Calculated properties

- MoS2, sheet, -1.6% biaxial strain in its plane: r2SCAN meta-GGA conduction band minimum below the vacuum level 4.17 eV
- ScZn2Se3F (P-6m2): PET-MAD-S 1.6 (machine-learned potential) (remark: without LO-TO splitting) highest optical phonon frequency at Γ 331 cm-1
- rhombohedral BiFeO3 (R3c), +2% uniaxial strain along [0001]: SCAN maximum local spin moment 3.958 Bohr magnetons; vs lab value: unstrained BiFeO3 (perovskite, R3c): ordered moment = 3.7 μB (for Fe, neutron diffraction)
- InGaAl2N4 (Pm), under biaxial strain of +0.75% in the (010) plane: SevenNet-0 (machine-learned potential) average volume per atom 12.3 A^3/atom